Q: What does r2SCAN give for DyPt2Be3 in P6/mmm?
A: The modulus of elasticity in shear is 64 GPa and the Young's modulus is 168 GPa.

Task: estimate the r2SCAN result for orthorhombic perovskite ScAlO<sub>3</sub>.
Answer: modulus of elasticity in shear 132 GPa and Young's modulus 331 GPa
In the lab, ScAlO3 (Pnma) shows a shear modulus of 140 GPa (perovskite, isotropic aggregate).

Q: What does r2SCAN+rVV10 give for rhombohedral CsGeBr<sub>3</sub>?
A: The modulus of elasticity in shear is 9.8 GPa and the Young's modulus is 23.9 GPa.

Task: estimate the r2SCAN result for monoclinic Dy<sub>2</sub>Sc<sub>2</sub>S<sub>5</sub> in C2/m.
Answer: modulus of elasticity in shear 52 GPa and Young's modulus 130 GPa